DFT results

scheelite ThGeO$_4$, neutral O-site vacancy by r²SCAN → vacancy-induced Δμ$_{tot}$ 0.00 μ_B